Computed values

hemusite (Cu6SnMoS8), pressurized to 6 GPa / r²SCAN / directionally averaged hole effective mass (harmonic mean): 0.494 m_0
C12H8AgN5O3 [C2] / r²SCAN+D3(BJ) (remark: doubtful) / directionally averaged hole effective mass (harmonic mean): 4.004 m_0
CdSiO3 [P21/c], [010] axis strained uniaxially by +1% / PBEsol (remark: doubtful) / directionally averaged hole effective mass (harmonic mean): 3.315 m_0
Rb2Cu2STe [Amm2] / PBEsol (remark: doubtful) / directionally averaged hole effective mass (harmonic mean): 0.535 m_0
C4H12CdI2N4S4 [Fdd2] / LDA (remark: doubtful) / directionally averaged hole effective mass (harmonic mean): 3.086 m_0
MgB2GeO6 [R-3], shear strain of +3% between the [1-100] and [0001] directions / PBEsol / directionally averaged hole effective mass (harmonic mean): 1.478 m_0 / energy relative to the unstrained structure: 1.735 meV/atom / shear stress component: 2.135 GPa
wadsleyite (Mg2SiO4), (001) in-plane biaxial strain of +1.2% / PBEsol (remark: doubtful) / directionally averaged hole effective mass (harmonic mean): 2.241 m_0
yttrium tantalum oxide (YTaO4) [Cmc21], [001] axis strained uniaxially by -1.5% / PBEsol / directionally averaged hole effective mass (harmonic mean): 2.009 m_0 / energy relative to the unstrained structure: 2.018 meV/atom / applied uniaxial stress (σ > 0 for tension): -3.075 GPa
SnPbMg2Se2Te2 [P3m1], -3% biaxial strain in the (0001) plane / r²SCAN / directionally averaged hole effective mass (harmonic mean): 0.500 m_0 / median photon energy of the optical transitions: 4.118 eV / energy relative to the unstrained structure: 14.01 meV/atom / mean biaxial stress (tension positive): -2.400 GPa
magnesium mercury zinc telluride (MgHg2ZnTe4) [P-4m2] / PBEsol / directionally averaged hole effective mass (harmonic mean): 0.087 m_0 / isotropic shear modulus μ (Hill approximation): 14.80 GPa / Hill-averaged Young's modulus: 39.74 GPa / stiffness matrix element C11: 67.12 GPa / stiffness matrix element C12: 23.86 GPa
W3MoSe6Te2 [Pmm2], +4.5% shear strain between [010] and [001] / optB88-vdW / directionally averaged hole effective mass (harmonic mean): 1.080 m_0
TiTeSe4O12 [P-1] / r²SCAN (remark: doubtful) / directionally averaged hole effective mass (harmonic mean): 1.488 m_0
C6H8O4 [P1], +3.6% biaxial strain in the (010) plane / rVV10 (remark: doubtful) / directionally averaged hole effective mass (harmonic mean): 4.559 m_0
pyrite-type PtN2, (111) in-plane biaxial strain of -1% / PBEsol / directionally averaged hole effective mass (harmonic mean): 0.276 m_0 / energy relative to the unstrained structure: 3.168 meV/atom / mean biaxial stress (tension positive): -5.573 GPa
RbAlAsH [P63mc] / r²SCAN / directionally averaged hole effective mass (harmonic mean): 0.385 m_0 / isotropic shear modulus μ (Hill approximation): 24.73 GPa / Hill-averaged Young's modulus: 60.84 GPa / stiffness matrix element C11: 82.16 GPa / stiffness matrix element C12: 30.19 GPa
GeP2O6F2 [P-3], at the lattice parameters of SnP2O6F2 / optPBE-vdW (remark: doubtful) / directionally averaged hole effective mass (harmonic mean): 3.194 m_0
C6H3Cl3 [C2/c], (001) in-plane biaxial strain of -0.8% / PBEsol+D3(BJ) / directionally averaged hole effective mass (harmonic mean): 2.157 m_0
C6H14N8NiO2 [P21/c], pressurized to 8 GPa / SCAN (remark: doubtful) / directionally averaged hole effective mass (harmonic mean): 3.459 m_0
LuBi3Mo4N12 [C2] / PBEsol / directionally averaged hole effective mass (harmonic mean): 0.951 m_0
rubidium magnesium arsenide (RbMg4As3) [P4/mmm], at the lattice parameters of RbMg4Sb3 / r²SCAN / directionally averaged hole effective mass (harmonic mean): 0.801 m_0
CFN [Imm2] / LDA (remark: doubtful) / directionally averaged hole effective mass (harmonic mean): 2.986 m_0
Mg2Ga2O5 [P63/mmc], on the lattice of Mg2In2O5 / TASK (remark: doubtful) / directionally averaged hole effective mass (harmonic mean): 5.269 m_0
3R-CuInO2 / r²SCAN (remark: doubtful) / directionally averaged hole effective mass (harmonic mean): 3.284 m_0
C11H15CuCl2N2O2 [P1] / r²SCAN+D3(BJ) / directionally averaged hole effective mass (harmonic mean): 3.453 m_0
calcium magnesium arsenide (CaMg5As4) [P-3m1] / r²SCAN / directionally averaged hole effective mass (harmonic mean): 0.269 m_0
CaPtP6 [C2/m] / r²SCAN / directionally averaged hole effective mass (harmonic mean): 0.430 m_0 / isotropic shear modulus μ (Hill approximation): 28.02 GPa / Hill-averaged Young's modulus: 71.21 GPa / ν (Hill average): 0.271 / longitudinal sound velocity v_l (polycrystalline): 4.610 km s⁻¹
C22H12Se2 [P1] / rVV10 / directionally averaged hole effective mass (harmonic mean): 1.569 m_0
beryllium cadmium selenide (BeCd6Se7) [R3] / optPBE-vdW / directionally averaged hole effective mass (harmonic mean): 0.194 m_0
C5H3Cl2HgI2N [C2/c] / r²SCAN+D3(BJ)+SOC / directionally averaged hole effective mass (harmonic mean): 1.265 m_0
C4H10 [P21/c], (001) in-plane biaxial strain of -2.4% / SCC-DFTB+LJ (tight binding) / directionally averaged hole effective mass (harmonic mean): 4.154 m_0
AlAsO4 [C2221], -3% equibiaxial strain in (001), other strain components zero / HLE16 / directionally averaged hole effective mass (harmonic mean): 3.492 m_0
KOsF6 [R-3] / HSE06 / directionally averaged hole effective mass (harmonic mean): 5.867 m_0 / largest single-site spin moment (m_max): 2.346 Bohr magnetons / median photon energy of the optical transitions: 12.23 eV